With PBEsol, we obtain for tetragonal hafnium zirconium oxide Hf2Zr3O10 in I4/mmm, tetragonal ((001) plane strained biaxially by +3.6%, remaining dimensions unchanged) a reciprocal of the direction-averaged inverse hole effective mass of 0.700 mₑ, a strain-induced change in total energy of 52.80 meV atom⁻¹ and an avg. in-plane stress (+ = tension) of 20.77 GPa.
Calculations on Ga7P2As5 in R3m with PBEsol yield a reciprocal of the direction-averaged inverse hole effective mass of 0.111 mₑ.
Calculations on hexagonal MoWSe2Te2 in P-6m2, hexagonal with PBE+D3(BJ) yield a reciprocal of the direction-averaged inverse hole effective mass of 0.593 mₑ, a G_VRH of 43.18 GPa, a Hill Young's modulus EH of 102.2 GPa, an elastic constant C11 of 167.3 GPa and an elastic constant C12 of 32.15 GPa.
Calculations on orthorhombic MoW3Se6Te2 in Pmm2, orthorhombic (+1.8% [010]/[001] shear strain) with optB88-vdW yield a reciprocal of the direction-averaged inverse hole effective mass of 1.001 mₑ.
Calculations on rhombohedral yttrium zinc gallium oxide YZnGaO4 in R3m, rhombohedral (+0.8% (10-10) biaxial strain) with BLYP (remark: doubtful) yield a reciprocal of the direction-averaged inverse hole effective mass of 1.701 mₑ.
With PBE, we obtain for LiBiI4 in Imma (+0.5% biaxial strain in the (001) plane) (remark: doubtful) a reciprocal of the direction-averaged inverse hole effective mass of 1.648 mₑ.
With PBE, we obtain for 8H-zinc monosulfide a reciprocal of the direction-averaged inverse hole effective mass of 0.398 mₑ. As measured, ZnS (phase not stated) has a hole mass of 0.59 m_e.
With PBEsol, we obtain for La2GaAlO6 in R-3 (remark: doubtful) a reciprocal of the direction-averaged inverse hole effective mass of 1.607 mₑ.